Computed values

When the protonolysis reaction ZrH2Cl2(g) + H2(g) → ZrH3Cl(g) + HCl(g) is calculated with collision-limit rate theory on CCSD(T)//ωB97X-D3(BJ) (remark: the same calculation in ωB97M-V missed its lab check on rates; no saddle was found, and the real rate may be far lower), the upper bound on log10 k_HPL at 100 °C (k in cm³/molecule/s) is -38.0, the upper bound on log10 k_HPL at 200 °C (k in cm³/molecule/s) is -31.7, the upper bound on log10 k_HPL at 300 °C (k in cm³/molecule/s) is -27.6 and the upper bound on log10 k_HPL at 400 °C (k in cm³/molecule/s) is -24.7.

When a surface O atom (bonded to 2 H and Hf; donating an H bond to F; 0.2 Å below the adsorbate-free surface's top heavy atom) beside reacted hexafluorobutadiene (split into F (on Hf) and C4F5 (on O)) on hydroxylated monoclinic HfO2(-111), with 2.3 terminal OH, 2.3 bridging OH and 2.3 H2O per nm² (coverage 0.76 per nm²) is calculated with r2SCAN on r2SCAN+rVV10 geometries (remark: other products may be lower), the ground-state QTAIM charge of O is -1.35 e and the q_Bader(O) with the core hole (hole charge included) is -1.02 e.

When the Be_{i}–P_{N} center in gallium nitride (charge +2, atom: P with 4 Ga at 2.20 to 2.23 Å, part of the defect) is calculated with HSE06 ΔSCF on r2SCAN geometries (remark: such values missed their lab check, which had only other elements), the P 2p XPS chemical shift vs. P on the Ga site (q = +2) is -5.45 eV.

We ran r2SCAN meta-GGA on W on Hf's site next to Y on Hf's site in HfZrO4 in Pc (an ordered alloy, in its lowest form at each charge) (remark: not checked against measurements) and found that its relaxation volume of the defect with charge 0 is 3.1 Å^3.

When Ta3B4 in Immm is calculated with r2SCAN+SOC (remark: not checked against measurements), the (ρ₀λ)_a, constant mean free path is 9.51 ×10⁻¹⁶ Ω m², the b-axis ρ₀λ figure of merit in the constant-mean-free-path approximation is 11.5 ×10⁻¹⁶ Ω m², the resistivity–mean free path product for transport along c, constant-λ approximation is 13.4 ×10⁻¹⁶ Ω m² and the orientation-averaged ρ₀λ figure of merit in the constant-mean-free-path approximation is 11.3 ×10⁻¹⁶ Ω m².

When the dissociation of adsorbed CHC(O)O into adsorbed CHCO and O on Ir(100) is calculated with r2SCAN+rVV10//rev-vdW-DF2 (remark: not checked against measurements), the ΔE_rxn (species adsorbed separately) is 0.13 eV.

We ran G0W0@ωB97X-D3(BJ)//ωB97X-D3(BJ) on gaseous CrH (name: chromium monohydride) (remark: not checked against measurements) and found that its binding energy of occupied level 1, counted from the highest, with levels of like energy grouped is 7.5 eV, its binding energy of occupied level 2, counted from the highest, with levels of like energy grouped is 8.5 eV, its binding energy of occupied level 3, counted from the highest, with levels of like energy grouped is 9.4 eV and its binding energy of occupied level 4, counted from the highest, with levels of like energy grouped is 9.8 eV.

When the point defect Co_{Si} in sinoite (disilicon dinitride oxide) (total spin moment of 4 μB in the -1 charge state and 3 μB in the -2 charge state) is calculated with HSE06 hybrid DFT, the configuration coordinate displacement ΔQ for the -1/-2 transition is 1.27 amu^½ Å and the maximum displacement of any atom between the q = -1 and q = -2 geometries is 0.17 angstrom.